DFT results

DFT (r2SCAN) gives off-center C on Al's site in Zr4Al3 [P6/mmm] (remark: another form has nearly the same energy) a ΔV_rel, 189-site supercell of -8.2 Å^3, a nearest defect atom–Al distance of 2.18 angstrom, a distance of the C defect atom from the centre of its site of 0.90 angstrom and a Bader charge on the C point-defect atom of -2.18 e.
DFT (r2SCAN) predicts that Hf on In's site next to interstitial O in InGaZnO4 [P2/m] (with its cations ordered, in its lowest form at each charge) (remark: not checked against measurements) has a relaxation volume (charge state +2, electron reservoir at the VBM) of 14.7 Å^3 and a relaxation volume at charge +2, Fermi level at the bottom of the conduction band of 21.0 Å^3.
hybrid DFT (HSE06) predicts that interstitial Ag in monoclinic HfO2 (in the lowest-energy configuration along its migration path) (remark: a rival form or path lies close; not checked against measurements) has a relaxation volume (charge state +2, electron reservoir at the VBM) of 11.7 Å^3 and a relaxation volume at charge +2, Fermi level at the bottom of the conduction band of 11.8 Å^3.
hybrid DFT (HSE06) gives a missing Si atom in 4H-SiC (ground-state structure at each charge state q) (remark: not checked against measurements) a relaxation volume (charge state -1, electron reservoir at the VBM) of 2.4 Å^3, a relaxation volume at charge -1, Fermi level at the bottom of the conduction band of 2.1 Å^3, a linear strain dependence of the formation energy under in-plane biaxial tension on (001), defect charge -1, Fermi level pinned at the valence band edge of -34 meV/% and a strain derivative of the defect formation energy under uniaxial tension along [100], charge state -1, Fermi level at the VBM of -13 meV/%.
DFT (r2SCAN) gives Cd on Mo's site in Mo [Im-3m] a ΔV_rel, 216-site supercell of 3.1 Å^3, a nearest defect atom–Mo distance of 2.80 angstrom and a Bader charge on the Cd point-defect atom of -0.24 e.
hybrid DFT (HSE06) gives an Al-on-Ga substitution next to a F-on-N substitution in GaN (ground-state structure at each charge state q) (remark: not checked against measurements) a relaxation volume (charge state +2, electron reservoir at the VBM) of 5.6 Å^3, a relaxation volume at charge +2, Fermi level at the bottom of the conduction band of 17.8 Å^3, a linear strain dependence of the formation energy under in-plane biaxial tension on (001), defect charge +2, Fermi level pinned at the valence band edge of -161 meV/%, a dE_f/dε for uniaxial stress ∥ [100] (ε > 0 in tension, q = +2, E_F = E_VBM, min. over orientations) of -57 meV/% and a max ∂E_form/∂ε for [100] uniaxial stress, tension positive, maximum taken over orientations, charge state q = +2, ε_F = VBM of -54 meV/%.
DD-r2SCAN predicts that a P-on-Ge substitution next to a Sb-on-Si substitution in zinc-blende Si0.5Ge0.5 [F-43m] (alloy with ordered site occupancies, energetically preferred defect structure taken separately for each charge) (remark: not checked against measurements) has a relaxation volume (charge state +1, electron reservoir at the VBM) of 10.3 Å^3, a relaxation volume at charge +1, Fermi level at the bottom of the conduction band of 7.7 Å^3, a linear strain dependence of the formation energy under in-plane biaxial tension on (001), defect charge +1, Fermi level pinned at the valence band edge of -72 meV/%, a dE_f/dε for uniaxial stress ∥ [110] (ε > 0 in tension, q = +1, E_F = E_VBM, min. over orientations) of -65 meV/% and a max ∂E_form/∂ε for [110] uniaxial stress, tension positive, maximum taken over orientations, charge state q = +1, ε_F = VBM of -5 meV/%.
DFT (r2SCAN) gives a Ru-on-Zr substitution in monoclinic ZrO2 (ground-state structure at each charge state q) (remark: not checked against measurements) a relaxation volume of the defect with charge 0 of -2.1 Å^3.
DFT (r2SCAN) gives N migration by the interstitial mechanism in Ir [Fm-3m] (at the highest saddle for diffusion in three dimensions, N next to 3 Ir) (remark: rough, from a coarse k-mesh) a relaxation volume of 11.7 Å^3.
DFT (r2SCAN) gives a substitutional Bi impurity in Si (ground-state structure at each charge state q) a relaxation volume of the defect with charge 0 of 13.8 Å^3, a slope of the defect formation energy versus biaxial strain in the (001) plane (tensile positive) for charge state 0 of -105 meV/% and a formation energy change per unit tensile strain under [110] uniaxial stress, defect charge 0 of -49 meV/%.
DFT (PBEsol) predicts that interstitial K in AlN (in the lowest-energy configuration along its migration path) (remark: depends on the cell's size; a rival form or path lies close; not checked against measurements) has a relaxation volume (charge state +1, electron reservoir at the VBM) of 19.2 Å^3 and a relaxation volume at charge +1, Fermi level at the bottom of the conduction band of 25.8 Å^3.
hybrid DFT (HSE06) gives a Mn-on-Sn substitution in rutile SnO2 (ground-state structure at each charge state q) (remark: not checked against measurements) a relaxation volume (charge state -1, electron reservoir at the VBM) of -2.4 Å^3 and a relaxation volume at charge -1, Fermi level at the bottom of the conduction band of -11.2 Å^3.
DFT (r2SCAN) predicts that interstitial S in ordered Hf0.5Zr0.5O2 [Pc] (ordered phase of the alloy, lowest-energy point on the hopping path) (remark: a rival form or path lies close; not checked against measurements) has a relaxation volume (charge state +2, electron reservoir at the VBM) of 14.6 Å^3 and a relaxation volume at charge +2, Fermi level at the bottom of the conduction band of 18.8 Å^3.
DFT (r2SCAN) predicts that a substitutional Nb impurity in Cu (remark: the same calculation in PBEsol missed its lab check) has a relaxation volume of 8.2 Å^3, a strain derivative of the formation energy under tensile biaxial strain in the (111) plane of -107 meV/% and a slope of defect formation energy vs. axial tensile strain, uniaxial stress in the [100] direction of -14 meV/%.
DFT (r2SCAN) predicts that a Pd-on-Ta substitution in θ-TaN (remark: not checked against measurements) has a relaxation volume of 1.2 Å^3, a strain derivative of the formation energy under tensile biaxial strain in the (001) plane of -124 meV/% and a slope of defect formation energy vs. axial tensile strain, uniaxial stress in the [100] direction of -44 meV/%.
RPBE predicts that a substitutional Mg impurity next to the vacancy in Ru (in the lowest-energy configuration along its migration path) (remark: a rival form or path lies close; the same calculation in PBEsol missed its lab check) has a relaxation volume of -0.9 Å^3.